Computed values

Crystal & Symmetry & System & Functional & Remark & Result \\
\hline
ε-InSe & - & $\mathrm{Cd_{In}}$ defect (site 2 of 2), 1 out of 16 & r²SCAN+D3(BJ) & doubtful: the moment doesn't fit the electron count, so bands are partly filled on this k-mesh & total spin moment per cell 0.556 μ_B; maximum local spin moment 0.039 μ_B \\
Cs$_{2}$V$_{5}$O$_{13}$ & I4mm & $\mathrm{Vac_{O}}^{×}$ defect (site 3 of 4), simulation box of 40 atoms & r²SCAN+rVV10 & - & total spin moment per cell 4 μ_B; maximum local spin moment 1.290 μ_B \\
Lu$_{2}$ScAlO$_{6}$ & C2/m & $\mathrm{Zr_{Sc}}$ defect, 1 out of 4 & r²SCAN+D3(BJ)-ATM & - & total spin moment per cell 1 μ_B; maximum local spin moment 0.305 μ_B \\
MgSc$_{2}$MoO$_{6}$ & R3 & $\mathrm{O_{i}}^{×}$ defect, simulation box of 40 atoms & BEEF-vdW & - & total spin moment per cell 6 μ_B; maximum local spin moment 1.496 μ_B \\
ordered W$_{0.5}$Mo$_{0.5}$S$_{1.75}$Te$_{0.25}$ & Pm & $\mathrm{Bi_{Mo}}$ defect (next to 5 S and 1 Te), 1 out of 4 & rVV10 & doubtful & total spin moment per cell 0.127 μ_B; maximum local spin moment 0.037 μ_B \\
FrKCl$_{2}$ & R$\bar{3}$m & $\mathrm{Li_{i}}^{×}$ defect, simulation box of 28 atoms & SCAN & doubtful: the moment doesn't fit the electron count, so bands are partly filled on this k-mesh & total spin moment per cell 0.750 μ_B; maximum local spin moment 0.028 μ_B \\
PdNiCu & I4mm & neutral Cu vacancy, 27-atom cell & r²SCAN & doubtful & total spin moment per cell 8.295 μ_B \\
Rb$_{2}$LiCoCl$_{6}$ & P$\bar{3}$m1 & $\mathrm{V_{Cl}}^{×}$ defect, simulation box of 30 atoms & B1WC & - & total spin moment per cell 9 μ_B; maximum local spin moment 2.898 μ_B \\
ordered In$_{0.5}$Ga$_{0.5}$Se$_{0.25}$Te$_{0.75}$ & P3m1 & $\mathrm{Pb_{In}}$ defect (site 1 of 2), 1 out of 8 & HSE06+D3(BJ) & doubtful & total spin moment per cell 0.500 μ_B; maximum local spin moment 0.130 μ_B \\
Ba$_{5}$V$_{5}$O$_{14}$ & P$\bar{3}$m1 & $\mathrm{Ti_{V}}$ defect (site 2 of 3), 1 out of 5 & HSE & doubtful & total spin moment per cell 3.896 μ_B; maximum local spin moment 2.266 μ_B \\
MgAu$_{2}$F$_{8}$ & P2$_{1}$/c & $\mathrm{Ga_{Mg}}$ defect, 1 out of 4 & HISS & - & total spin moment per cell 1 μ_B \\
CaN$_{6}$ & Fddd & $\mathrm{Se_{N}}$ defect (2-fold site), 1 out of 36 & vdW-DF-cx & - & total spin moment per cell 1 μ_B; maximum local spin moment 0.398 μ_B \\
LiLaC2N4 & P21/m & Cd substituting for Li, 1 in 4 & optB88-vdW & doubtful & total spin moment per cell 0.000 μ_B; maximum local spin moment 0.000 μ_B \\
tetragonal LaVO$_{4}$ & I4$_{1}$/amd & $\mathrm{H_{O}}$ defect, H doping level: 12.5% & PBEsol+U & - & total spin moment per cell 1 μ_B; maximum local spin moment 0.979 μ_B \\
ordered W$_{0.75}$Mo$_{0.25}$S$_{1.75}$Se$_{0.25}$ & Pm & $\mathrm{W_{S}}^{×}$ defect (site 5 of 7), simulation box of 24 atoms & GGA-PBEsol & - & total spin moment per cell 2 μ_B; maximum local spin moment 1.644 μ_B \\
Al$_{2}$SiS & I$\bar{4}$2d & $\mathrm{Ni_{Al}}$ defect, 1 out of 32 & PBEsol+SOC & - & total spin moment per cell 0.993 μ_B; maximum local spin moment 0.491 μ_B; largest single-atom μ$_{orb}$ (magnitude) 0.057 μ_B \\